Calculated properties

1. vacuum-separated HfO₂ (100) slab containing 6 cation planes and constructed from the non-centrosymmetric orthorhombic structure (space group Pca2_1), polar axis c, bare: r2SCAN+rVV10 (remark: not checked against measurements; the k-mesh can miss a band edge) electron affinity E_vac − EC (bulk EC, avg. of both faces) 3.05 eV
2. vacuum-separated Hf₀.₅Zr₀.₅O₂ (100) slab containing 6 cation planes and constructed from the non-centrosymmetric orthorhombic structure (space group Pca2_1), polar axis c, Hf and Zr in alternate planes, with 2 × (O replaced by 2 F) on each face per 26 Å² cell: r2SCAN+rVV10 (remark: not checked against measurements; the k-mesh can miss a band edge) E_vac − E_CBM(bulk) at the positive polar face 4.87 eV, E_vac − E_CBM(bulk) at the negative polar face 4.98 eV
3. vacuum-separated ZrO₂ (100) slab containing 6 cation planes and constructed from the antipolar orthorhombic structure (space group Pbca), indexed on a 10.1 × 5.3 × 5.1 Å cell, with 1 × (3 O replaced by 2 N) on each face per 27 Å² cell: HSE06 on r2SCAN+rVV10 geometries (remark: not checked against measurements; the k-mesh can miss a band edge) electron affinity E_vac − EC (bulk EC, avg. of both faces) 1.25 eV
4. a free-standing (101) film of 4 cation layers cut from anatase (I41/amd) TiO2, 2×1 cell, with 2 × (O replaced by NH) on each face per 39 Å² cell: HSE06 on r2SCAN+rVV10 geometries (remark: not checked against measurements; sensitive to the arrangement of H; the k-mesh can miss a band edge) electron affinity E_vac − EC (bulk EC, avg. of both faces) 3.46 eV
5. freestanding (110)-oriented film of rocksalt GaN (Fm-3m, 16 cation layers thick), bare: one-shot HSE06 on r2SCAN+rVV10 orbitals and geometries (remark: not checked against measurements; the k-mesh can miss a band edge) electron affinity E_vac − EC (bulk EC, avg. of both faces) 4.33 eV
6. unsupported (100) slab of rutile SnO₂ (space group P42/mnm) containing 6 cation layers, 2×1 cell, with 1 × (O replaced by 2 F) on each face per 30 Å² cell: r2SCAN+rVV10 (remark: not checked against measurements; the k-mesh can miss a band edge) electron affinity E_vac − EC (bulk EC, avg. of both faces) 7.32 eV